DFT results

Calculations on a neutral platinum vacancy defect in Pt5AgSi in No. 123 with r2SCAN with the RPA's correction yield a RPA-corrected platinum vacancy formation energy of 0.86 eV.